* decomposition of surface-bound CH<sub>3</sub>C(CH<sub>2</sub>)(O)C(CH<sub>2</sub>)CH<sub>2</sub> to surface-bound CH<sub>3</sub>C(CH<sub>2</sub>)(O)C(CH)CH<sub>2</sub> and hydrogen adatom on Ru(10-11): rev-vdW-DF2 (remark: this method missed its lab check) activation energy (E<sub>a</sub>) relative to the adsorbed reactant state 0.49 eV
* the reaction CH3O* → HCHO* + H* on Mo(111): RPBE//rev-vdW-DF2 activation energy (E<sub>a</sub>) relative to the adsorbed reactant state 0.81 eV